crystal & space group & case & functional & remark & result \\
\hline
dissociation of adsorbed SiCl3N(CH3)2 into adsorbed SiCl2N(CH3)2 and adsorbed Cl on the Ru/Si-terminated (110) surface of CsCl-type RuSi & - & - & rev-vdW-DF2 & this method missed its lab check & activation barrier from the adsorbed reactant 0.81 eV; energy of the transition state relative to the gas-phase reactant 0.07 eV \\
gas-phase HfF2(NH3) fragmentation yielding HfF2 and NH3 & - & - & ωB97M-V//ωB97X-D3(BJ) & not checked against measurements; the spin-orbit correction may lower a closed shell slightly too much & bond dissociation energy at 0 K 0.85 eV \\
amorphous InGaZnO4 with 6.9 OH per nm² & - & reaction O-Si(OEt)3* + H2O → O-Si(OH)(OEt)2* + EtOH (co-reactant's ligand exchange; following O-H* + Si(OEt)4 → O-Si(OEt)3* + EtOH; the grafted Si is bonded to one O of the surface), 1.16 nm² cell & r2SCAN+rVV10 & this method missed its lab check on barriers; one patch of a glass that a learned potential made; the barrier may be largely the molecule's release from another site & activation barrier (from the adsorbed state) 1.38 eV; transition-state energy (relative to the separated reactants) 0.36 eV; reverse barrier (from the adsorbed products) 0.92 eV \\
wurtzite GaN & P63mc & boron-for-gallium substitution neighboring a boron-for-gallium substitution, charge +1, spin 1/2, about C1 symmetry, nucleus: Ga with 4 N at 1.91 to 2.01 Å, 2.01 Å from the atom with the most spin & r2SCAN on HSE06 geometries & the isotropic part lacks core polarization; in a test radical the isotropic part was over 25% off the all-electron value & isotropic ⁶⁹Ga hyperfine coupling a -93.8 MHz; axial ⁶⁹Ga hyperfine coupling b (A∥ = a + 2b) -3.26 MHz \\
NiAl(110) with 6.5 chlorine atoms per square nanometre on the terrace & - & etch step *AlCl + *Cl → AlCl2(g) (the Al is an adatom, and takes Cl from the terrace), periodic surface cell, 0.92 nm² in area & r2SCAN+rVV10 & - & Bader charge of the reacting Ni atom at the transition state -1.60 e; Bader charge of the reacting Cl atom at the transition state -0.79 e \\
asymmetric 48.9° grain boundary (1 -4 0)/(-10 -2 7) (Σ51) in fcc Cu & - & - & DFT (r2SCAN) & - & radius of the largest interstitial hole, to the nearest nucleus 1.96 Å \\
polar orthorhombic (Pca21) HfO2 with Ca on 3.12% of the cation sites and compensating vacancies on 1.56% of the O sites & - & (001) film at -3% biaxial strain, one quasi-random Hf31CaO63 cell & DFT (r2SCAN) & not checked against measurements & lattice constant a 5.093 Å; lattice constant b 4.883 Å; lattice constant c 5.182 Å \\
a-Ga2O3 & - & O atom (bonded to 3 Ga; 3.11 Å from the defect) at an O vacancy holding one H (charge +1; as H on metal; the missing O was bonded to 3 Ga; nearest metals Ga at 1.7 Å, Ga at 2.0 Å, Ga at 2.0 Å, Ga at 2.9 Å and Ga at 3.1 Å) & DFT (r2SCAN) & not checked against measurements; a learned potential made the glass; without the cell's charged background, about 0.2 eV higher per unit of positive charge; with the core hole its sign may differ & initial-state O 1s binding-energy shift (relative to its element's mean in the defect-free film) 0.78 eV; initial-state O 1s binding-energy shift (relative to the same atom without the defect) 0.24 eV \\
OH-terminated amorphous Al2O3 (7.2 OH nm⁻²) & - & MoOCl4 adsorbed on a full inhibitor layer of butylphosphonic acid (bound by BuPO3H2 + OH* → PC4H10O3* + H2O; 5.4 per nm²), less one molecule per cell,, 1.11 nm² of surface per supercell & rev-vdW-DF2//r2SCAN+rVV10 & not checked against measurements; includes a rearrangement of the surface; one patch of a glass that a learned potential made; the reference layer relaxed to a lower form; the slab has a lower form & molecular adsorption energy (negative if bound) -0.82 eV \\
the gas-phase dissociative electron attachment e⁻ + ScBr → Sc + Br⁻ & - & - & PBE0-D3(BJ)//ωB97X-D3(BJ) & not checked against measurements; a ground state's spin is unsure & thermochemical threshold energy at 0 K 0.83 eV \\
gas-phase dissociation SnMe3(NMe2) → SnMe3 + NMe2 & - & - & r2SCAN-D4//ωB97X-D3(BJ) & not checked against measurements & bond dissociation energy at 0 K 2.42 eV \\
gaseous InCl2(OtBu) & - & name: (tert-butoxo)dichloroindium & binary-encounter-Bethe (BEB) theory on Hartree-Fock orbitals with an ωB97M-V threshold & not checked against measurements & peak total electron-impact ionization cross section 20.9 Å²; electron energy at the peak of the ionization cross section 79 eV \\
hydrogenated amorphous carbon (a-C:H, 36 at.% H, C96H54 cell) & - & one HCl molecule, single-cell bottleneck, center-to-nearest-atom distance 1.69 Å in the pristine glass, closest gas–glass approach 2.07 Å between H and H & r2SCAN+rVV10 & not checked against measurements; the glass is a bond-switching model; for the intact gas, which may also react with the glass & barrier to permeation (highest point of the easiest path through the glass, relative to the free gas) 1.84 eV; barrier to diffusion (highest point of the easiest path through the glass, relative to the lowest site) 2.46 eV; zero-point correction to the barrier to permeation 0.07 eV \\
aqueous cleavage of the Si-O bond of SiF2-O in the ring SiF2O(SiH2O)2 (a cluster model of strained SiO2) by water & - & model with 3 extra explicit waters, reacting associatively in pure water & ωB97M-V/SMD//B3LYP-D4 & this method missed its lab check; the change with temperature is unreliable & Gibbs energy barrier at 80 °C (largest rise from the reactants or any minimum reached first) 45.3 kJ/mol; log10 of the Eyring rate per bond in s⁻¹ (80 °C, in pure water) 6.2; Gibbs energy barrier at 160 °C (largest rise from the reactants or any minimum reached first) 58.3 kJ/mol; log10 of the Eyring rate per bond in s⁻¹ (160 °C, in pure water) 5.9 \\
isolated neutral Kr–Ag atom pair & - & lowest-energy electronic solution found, vs. two non-interacting atoms & scalar-relativistic CCSD(T) & not checked against measurements & interaction energy (1.1 Å apart) 123.7 eV; interaction energy (1.2 Å apart) 80.02 eV; interaction energy (1.3 Å apart) 52.66 eV; interaction energy (1.4 Å apart) 35.01 eV; interaction energy (1.5 Å apart) 23.37 eV; interaction energy (1.6 Å apart) 15.63 eV \\
gas-phase reaction Sc(vinyl)3 → Sc(vinyl)2 + vinyl & - & - & a collision-limit estimate on ωB97M-V//PBE0-D3(BJ) & not checked against measurements & log10 of an upper bound on the high-pressure rate constant in s⁻¹ (200 °C) -20.1; log10 of an upper bound on the high-pressure rate constant in s⁻¹ (300 °C) -13.3; log10 of an upper bound on the high-pressure rate constant in s⁻¹ (400 °C) -8.5 \\
N on O's site in amorphous In-Zn oxide (In:Zn = 1:1) & - & charge -1, as a nitride ion, with N bonded to Zn at 1.89 Å, Zn at 1.95 Å, In at 2.06 Å, In at 2.09 Å & DFT (r2SCAN) & a learned potential made the glass & highest harmonic wavenumber of the defect's atoms, with the host held 648 cm-1; Bader charge of that N -1.50 e \\
amorphous Si3N4 surface with 4.3 NH2 nm⁻² and 4.3 NH nm⁻² & - & reaction Si(nBu)(OH)3 → C4H11O3Si* + H* (by O-H scission, opening one of the surface's Si-N bonds; Si(nBu)(OH)3 = butyltrihydroxysilane), surface cell area 1.16 nm², p = 10 Pa & transition-state theory on optB88-vdW//r2SCAN+rVV10 & r2SCAN+rVV10 missed its lab check on sticking probabilities; crowded by its periodic images; its edge-sharing tetrahedra may be unusually reactive; one patch of a glass that a learned potential made; the slab has a lower form & Arrhenius activation energy of the reaction from the adsorbed state (250 °C) 0.99 eV; log10 of the rate constant of the reaction from the adsorbed state in s⁻¹ (250 °C) 2.8; log10 of the reverse rate constant in s⁻¹ (250 °C) -2.0; log10 of the forward rate per site in s⁻¹, ignoring the reverse reaction (250 °C) 0.8 \\
CH3CH2CH3(a) → CH3CHCH3(a) + H(a) on the Si-terminated (112) face of the tetragonal polymorph of WSi2 & - & - & rev-vdW-DF2 & - & C-H distance in the transition state (breaking bond) 1.51 Å; magnitude of the transition state's imaginary frequency (rigid slab) 1204 cm-1; net Bader charge on the adsorbate in the transition state -0.39 e; zero-point correction to the forward barrier -0.16 eV \\
clean Mo(110) surface & - & C atom (in C4H10Al; bonded to 2 H, C and Al) of reacted AlEt3 (split into C4H10Al (on Mo) and C2H5 (on Mo)), surface concentration Γ = 0.89 nm⁻² & r2SCAN+rVV10 & other products may be lower & bond length C-H 1.10 Å; bond length C-C 1.53 Å; bond length C-Al 1.98 Å; height above the adsorbate-free surface's top heavy atom 3.9 Å \\
surface reaction CH3O(ads) → HCHO(ads) + H(ads) on ScSi(010) with mixed Sc/Si termination (c < a < b) & - & - & r2SCAN+rVV10//rev-vdW-DF2 & the same calculation in rev-vdW-DF2 missed its lab check & activation barrier from the adsorbed reactant 1.33 eV \\
cubic Al & Fm-3m & substitutional gallium dopant & DFT (PBEsol) & this method missed its lab check & relaxation volume 0.7 Å³; slope of the formation energy with tensile biaxial strain in the (111) plane -4 meV/%; slope of the formation energy with tensile strain under uniaxial stress along [100] -1 meV/% \\
gaseous AsH2(NEtMe) & - & name: (ethylmethylamino)arsine & ωB97X-D3(BJ) & - & zero-point energy 3.475 eV \\
Al on the Ni site at the (011) twin boundary in MnP-type NiSi & - & solute concentration at the boundary of 1 atom/0.66 nm² & RPBE & not checked against measurements & segregation energy from a substitutional site in bulk NiSi (negative if bound) (most stable site) -0.58 eV \\